Computed values

clean molybdenum (110) versus OH-terminated amorphous SiO2 (4.1 OH/nm²), initial uptake of tricarbonyl(cycloheptatriene)molybdenum after the inhibitor butanal (100 Pa; a layer with a one-molecule gap in each cell wherever it stays), precursor partial pressure 10 Pa by transition-state theory on rev-vdW-DF2//r2SCAN+rVV10 (no better than guessing on published processes) (remark: this method missed its lab check on sticking probabilities; first steps on ideal surfaces, not a film's selectivity; one patch of a glass that a learned potential made; the limits are for a further step that takes 1 s or no time; the slab has a lower form; this approach missed its lab check on selectivity; uptake on Mo(110) is rough; uptake on SiO2 may be too low) → lower limit of the common logarithm of the Mo(110)-to-SiO2 uptake-rate ratio at 150 °C -31.3, lower limit of the common logarithm of the Mo(110)-to-SiO2 uptake-rate ratio at 250 °C -25.9, lower limit of the common logarithm of the Mo(110)-to-SiO2 uptake-rate ratio at 350 °C -22.2, upper bound on log10 of the uptake-rate ratio, Mo(110) to SiO2, at 150 °C -29.5, upper bound on log10 of the uptake-rate ratio, Mo(110) to SiO2, at 250 °C -22.0, upper bound on log10 of the uptake-rate ratio, Mo(110) to SiO2, at 350 °C -16.9